First-principles data

Formula & Symmetry & Functional & Remark & Magnetization M [μB per atom] \\
\hline
Dy2PbN & P63/mmc & DFT-r2SCAN & 4f moments left out & 0.00 \\
MgCdTe2 & I-42d & r2SCAN+rVV10 & - & 0.00 \\
AlHfBO$_5$ & P$\bar{1}$ & DFT-r2SCAN & - & 0.00 \\
gold diantimonide & Pa$\bar{3}$ & DFT-r2SCAN & - & 0.00 \\
TlBiO$_2$ & Pm & rev-vdW-DF2 & - & 0.00 \\
Al$_2$TeSe$_4$ & I4/m & r2SCAN+rVV10 & - & 0.00 \\
Li2CuVS4 & P-42m & DFT-HSE06 & - & 0.00 \\
tungsten monoboride & P$\bar{6}$m2 & DFT-r2SCAN & - & 0.00 \\
TlBaAsO$_4$ & Pnma & DFT-r2SCAN & - & 0.00 \\
PbHf$_3$O$_8$ & Immm & DFT-HSE06 & - & 0.00 \\
AlVO4 & P-1 & DFT-r2SCAN & - & 0.00 \\
Ge$_{31}$Si & R$\bar{3}$m & DFT-r2SCAN & - & 0.00 \\
stannous fluoroborate & Fm$\bar{3}$m & HSE06+D3 & - & 0.00 \\
PbCuGe2O6 & Pbca, #61 & r2SCAN+U & the magnetic order is undecided & 0.00 \\
KBa3Hf2Nb2O12 & R-3m & r2SCAN+rVV10 & the magnetic order is undecided & 0.00 \\
InGe$_2$Te$_4$ & R$\bar{3}$m & rev-vdW-DF2 & - & 0.00 \\
KLiMgSiS$_4$ & I$\bar{4}$ & r2SCAN+rVV10 & - & 0.00 \\
RbK3Hg4Sb4Te10Se2 & Pm, #6 & r2SCANh & - & 0.00 \\
LiBaInTe$_2$ & R3m & DFT-r2SCAN & - & 0.00 \\
Al$_2$SeO$_6$ & P4$_2$/mnm & DFT-r2SCAN & - & 0.00 \\
Ta$_2$V$_4$O$_9$ & P321 & r2SCAN+U & - & 0.00 \\
MoNCl & Pmmn & DFT-r2SCAN & - & 0.00 \\
Pd$_8$Zn$_7$ & Immm & DFT-r2SCAN & - & 0.00 \\
AlNbO3 & P-6m2 & DFT-r2SCAN & - & 0.00 \\